Task: estimate the DD-PBE0 on HSE06 geometries result for a S-on-N substitution paired with a vacancy on the Al sublattice (S_N–V_Al) in aluminum nitride (AlN) (charge +1, spin 3/2, about Cs symmetry, nucleus: Al with 4 N at 1.88 to 1.90 Å, 1.9 Å from the atom with the most spin, mean of 2 alike) (remark: the ground state is unsure).
Answer: ²⁷Al quadrupolar coupling constant 4.54 MHz and net spin within the atom's Voronoi cell 0.003 electrons

Task: estimate the PBEsol on HSE06 geometries result for C on Al's site next to Ca on Al's site in alpha-Al2O3 (space group R-3c) (charge -3, spin 1/2, about C1 symmetry, nucleus: Al with 3 O at 1.77 to 1.86 Å and 1 C at 2.04 Å, 2.04 Å from the atom with the most spin) (remark: the sign means little, as η is near 1).
Answer: ²⁷Al quadrupolar coupling constant 5.93 MHz